We ran DFT (PBEsol) on Pt2CoSc (P4/mmm) and found that its net moment is 0.40 μB per atom.
We ran DFT (PBEsol) on the (1 1 0) surface of AlCoFe4 (P4/mmm) (7.9 Å thin film) and found that its net moment is 1.80 μB per atom.
When the (0 0 1) surface of VFeO4-IV (9.5 Å thin film) is calculated with DFT-LDA (remark: not the ground state), the net moment is 0.80 μB per atom.
We ran DFT-LDA on the (1 0 1) surface of In4RhSc5 (P4/mmm) (12.5 Å thin film) (remark: doubtful) and found that its net moment is 0.01 μB per atom.
We ran DFT (PBEsol) on Ti6Mo2Al3Co (Cmmm) and found that its net moment is 0.04 μB per atom.
We ran r2SCAN meta-GGA on Ga3FeMg2 (Cmcm) and found that its net moment is 0.35 μB per atom.
When HgDy (Pm-3m) is calculated with LDA (VWN), the net moment is 2.29 μB per atom.
We ran OFR2 on RuCr3Mn4 (Pmmm) (remark: doubtful) and found that its net moment is 0.71 μB per atom.